## interstitial O near the interface of amorphous ZrO2 on amorphous Al2O3, 4.9 Å into the amorphous Al2O3 from interface 1, bonded to 2 Al + 1 O at charge +2, bonded to 4 Al at charge -2
TASK results
remark: one site in one model; one charge is only metastable; the glass itself may hold the carrier; the same calculation in HSE06 missed its lab check
E(+1/0) − E<sub>V</sub>, with E<sub>V</sub> of amorphous ZrO<sub>2</sub>: -0.42 eV